Computed values

According to r²SCAN, KHg$_2$RhF$_8$ [#10] has an electron effective mass m* of 0.73 m_e.
At the r²SCAN level, Sc$_6$CuIn$_3$ [#11] shows a nearest-neighbour Sc–Cu distance of 2.63 Å, a nearest-neighbour Sc–In distance of 2.91 Å and a minimum Sc–Sc interatomic distance of 3.10 Å.
At the r2SCAN+U level, Ta$_2$WO$_6$ [#136] shows an elastic modulus c$_{11}$ of 322 GPa, an elastic modulus c$_{12}$ of 249 GPa, an elastic modulus c$_{13}$ of 150 GPa, an elastic modulus c$_{33}$ of 396 GPa, an elastic modulus c$_{44}$ of 83.4 GPa and an elastic modulus c$_{66}$ of 260 GPa.
According to r²SCAN, Pd$_5$GaAs [#123] has a DOS at E$_F$ of 0.12 per eV per atom.
At the r²SCAN level, Y$_2$FeSn$_2$ [#12] (remark: metallic, and in good metals electrons carry most of the heat) shows a bulk/shear modulus ratio of 1.77, a longitudinal elastic wave velocity (v$_l$) of 4.51 km s⁻¹, a transverse sound velocity of 2.56 km s⁻¹, a v$_m$ of 2.84 km s⁻¹, a Debye temperature T$_D$ of 293 K and a minimum phonon thermal conductivity of 0.64 W/m-K.
At the r2SCAN+U level, Fe$_2$WO$_6$ [#58] shows a total magnetic moment per atom of 0.00 μ_B/atom.
According to r²SCAN, Hf$_4$ZrZn [#123] has a magnitude of C$_Q$(Zn) of 5.10 MHz and a max. NQR freq. (Zn) of 1.53 MHz.
According to r²SCAN, Sc4Ru2CuSn [R-3m] has a per-atom electron population of the occupied Sc(3d) states of 1.9, a scandium 3d band centre (filled states only, Fermi level at zero) of -2.07 eV, a per-atom electron population of the occupied Ru(4d) states of 7.6, a ruthenium 4d band centre (filled states only, Fermi level at zero) of -2.03 eV, a per-atom electron population of the occupied Cu(3d) states of 9.7 and a copper 3d band centre (filled states only, Fermi level at zero) of -3.33 eV.